{"formula": "In5 Ir4 Pt1", "sg": "P4/mmm", "xc": "DFT (r2SCAN)", "mean Bader charge (Ir) [e]": -0.91, "mean Bader charge (Pt) [e]": -0.83, "mean Bader charge (In) [e]": 0.90}
{"formula": "In1 Pd1", "sg": "Pm-3m", "xc": "DFT (r2SCAN)", "mean Bader charge (Pd) [e]": -0.62, "mean Bader charge (In) [e]": 0.62}
{"formula": "Pd2Cu5Al", "sg": "Pbam", "xc": "DFT (r2SCAN)", "mean Bader charge (Pd) [e]": -0.88, "mean Bader charge (Cu) [e]": -0.01, "mean Bader charge (Al) [e]": 1.82}
{"formula": "Cs2LiMnO4", "sg": "Cmc21", "xc": "r2SCAN+U", "mean Bader charge (Cs) [e]": 0.86, "mean Bader charge (Li) [e]": 0.89, "mean Bader charge (Mn) [e]": 1.94, "mean Bader charge (O) [e]": -1.14}
{"formula": "C₁₀H₁₄MnN₄O₈", "sg": "P-1", "xc": "r2SCAN+rVV10", "mean Bader charge (Mn) [e]": 1.57, "mean Bader charge (C) [e]": 0.57, "mean Bader charge (O) [e]": -1.27, "mean Bader charge (N) [e]": -0.73, "mean Bader charge (H) [e]": 0.42}
{"formula": "Hf3Mn2Si4", "sg": "C2/m", "xc": "DFT (r2SCAN)", "mean Bader charge (Hf) [e]": 1.52, "mean Bader charge (Mn) [e]": -0.03, "mean Bader charge (Si) [e]": -1.12}
{"formula": "PdPt2Ag4", "sg": "R-3m", "xc": "DFT (r2SCAN)", "mean Bader charge (Pd) [e]": -0.12, "mean Bader charge (Pt) [e]": -0.22, "mean Bader charge (Ag) [e]": 0.14}
{"formula": "Ir1 Mg1 Sc1 Sn1", "sg": "F-43m", "xc": "DFT (r2SCAN)", "mean Bader charge (Sc) [e]": 1.41, "mean Bader charge (Mg) [e]": 1.56, "mean Bader charge (Ir) [e]": -2.43, "mean Bader charge (Sn) [e]": -0.55}
{"formula": "Ba4 Ge1 I2 S1", "sg": "P2/m", "xc": "r2SCAN+rVV10", "mean Bader charge (Ba) [e]": 1.32, "mean Bader charge (Ge) [e]": -2.09, "mean Bader charge (S) [e]": -1.49, "mean Bader charge (I) [e]": -0.84}
{"formula": "B1 Hf4 N3", "sg": "Pm-3m", "xc": "DFT (r2SCAN)", "mean Bader charge (Hf) [e]": 1.98, "mean Bader charge (B) [e]": -2.00, "mean Bader charge (N) [e]": -1.97}
{"formula": "Cu2 O24 P6 Sb1 Ti3", "sg": "R3", "xc": "r2SCAN+U", "mean Bader charge (Cu) [e]": 0.82, "mean Bader charge (Ti) [e]": 2.40, "mean Bader charge (Sb) [e]": 3.27, "mean Bader charge (P) [e]": 3.91, "mean Bader charge (O) [e]": -1.48}
{"formula": "Ga2 Ti4 Zr1", "sg": "Cmmm", "xc": "DFT (r2SCAN)", "mean Bader charge (Zr) [e]": 1.36, "mean Bader charge (Ti) [e]": 0.40, "mean Bader charge (Ga) [e]": -1.48}
{"formula": "Br1 O4 Yb3", "sg": "Cmcm", "xc": "DFT (r2SCAN)", "mean Bader charge (Yb) [e]": 2.13, "mean Bader charge (O) [e]": -1.40, "mean Bader charge (Br) [e]": -0.79}
{"formula": "C5H9N3O2", "sg": "P21/c", "xc": "r2SCAN+rVV10", "mean Bader charge (C) [e]": 0.98, "mean Bader charge (H) [e]": 0.07, "mean Bader charge (O) [e]": -1.25, "mean Bader charge (N) [e]": -1.01}
{"formula": "Mg1 Pd6 Te2", "sg": "P-62m", "xc": "DFT (r2SCAN)", "mean Bader charge (Mg) [e]": 1.58, "mean Bader charge (Pd) [e]": -0.34, "mean Bader charge (Te) [e]": 0.24}
{"formula": "SmPtSi", "sg": "I41md", "xc": "DFT (r2SCAN)", "mean Bader charge (Sm) [e]": 1.71, "mean Bader charge (Pt) [e]": -1.96, "mean Bader charge (Si) [e]": 0.26}
{"formula": "I8 K3 Na3 Pu1", "sg": "R-3m", "xc": "r2SCAN+U", "mean Bader charge (K) [e]": 0.83, "mean Bader charge (Na) [e]": 0.88, "mean Bader charge (Pu) [e]": 1.42, "mean Bader charge (I) [e]": -0.82}
{"formula": "O6 Sr2 Ti1 V1", "sg": "C2/m", "xc": "r2SCAN+U", "mean Bader charge (Sr) [e]": 1.63, "mean Bader charge (Ti) [e]": 2.36, "mean Bader charge (V) [e]": 2.23, "mean Bader charge (O) [e]": -1.31}
{"formula": "MnNiPtAl", "sg": "I-4m2", "xc": "DFT (r2SCAN)", "mean Bader charge (Mn) [e]": 0.78, "mean Bader charge (Ni) [e]": -0.46, "mean Bader charge (Pt) [e]": -2.24, "mean Bader charge (Al) [e]": 1.93}
{"formula": "Cu₂O (red copper oxide)", "sg": "Imma", "xc": "DFT (r2SCAN)", "mean Bader charge (Cu) [e]": 0.57, "mean Bader charge (O) [e]": -1.14}
{"formula": "Co1 Sn4", "sg": "Fdd2", "xc": "DFT (r2SCAN)", "mean Bader charge (Co) [e]": -0.57, "mean Bader charge (Sn) [e]": 0.14}
{"formula": "P2 Pd5 Y1", "sg": "Immm", "xc": "DFT (r2SCAN)", "mean Bader charge (Y) [e]": 1.87, "mean Bader charge (Pd) [e]": -0.25, "mean Bader charge (P) [e]": -0.30}
{"formula": "Ca3 Ga1 Na3 P4", "sg": "P6₃mc", "xc": "DFT (r2SCAN)", "mean Bader charge (Na) [e]": 0.81, "mean Bader charge (Ca) [e]": 1.43, "mean Bader charge (Ga) [e]": 0.69, "mean Bader charge (P) [e]": -1.85}
{"formula": "Eu1 K1 O4 P1", "sg": "Pnma", "xc": "DFT (r2SCAN)", "mean Bader charge (K) [e]": 0.85, "mean Bader charge (Eu) [e]": 1.65, "mean Bader charge (P) [e]": 3.84, "mean Bader charge (O) [e]": -1.59}
{"formula": "C₂₆H₂₄CoN₁₀O₄S₄", "sg": "P-1", "xc": "r2SCAN+rVV10", "mean Bader charge (Co) [e]": 1.45, "mean Bader charge (C) [e]": 0.27, "mean Bader charge (O) [e]": -1.24, "mean Bader charge (N) [e]": -1.09, "mean Bader charge (H) [e]": 0.27, "mean Bader charge (S) [e]": 0.23}
{"formula": "Ir3 La1 Si2", "sg": "P6/mmm", "xc": "DFT (r2SCAN)", "mean Bader charge (La) [e]": 1.69, "mean Bader charge (Ir) [e]": -1.22, "mean Bader charge (Si) [e]": 0.98}
{"formula": "Al1 Sb2 Sc5", "sg": "I4/mcm", "xc": "DFT (r2SCAN)", "mean Bader charge (Sc) [e]": 1.24, "mean Bader charge (Al) [e]": -1.88, "mean Bader charge (Sb) [e]": -2.15}
{"formula": "Fe2 Li3 O6 Rh1", "sg": "C2/m", "xc": "r2SCAN+U", "mean Bader charge (Li) [e]": 0.91, "mean Bader charge (Fe) [e]": 1.86, "mean Bader charge (Rh) [e]": 1.28, "mean Bader charge (O) [e]": -1.29}
{"formula": "Ni1 Si3", "sg": "P2₁/m", "xc": "DFT (r2SCAN)", "mean Bader charge (Ni) [e]": -0.86, "mean Bader charge (Si) [e]": 0.29}
{"formula": "C2 Pr2 Re1", "sg": "Pnma", "xc": "DFT (r2SCAN)", "mean Bader charge (Pr) [e]": 1.51, "mean Bader charge (Re) [e]": 0.19, "mean Bader charge (C) [e]": -1.61}
{"formula": "In2 Mg4 Pt1 Rh1", "sg": "P-6m2", "xc": "DFT (r2SCAN)", "mean Bader charge (Mg) [e]": 1.50, "mean Bader charge (Rh) [e]": -2.79, "mean Bader charge (Pt) [e]": -2.93, "mean Bader charge (In) [e]": -0.15}
{"formula": "Bi1 Cu1 Se2", "sg": "Pnma", "xc": "r2SCAN+rVV10", "mean Bader charge (Bi) [e]": 0.98, "mean Bader charge (Cu) [e]": 0.43, "mean Bader charge (Se) [e]": -0.70}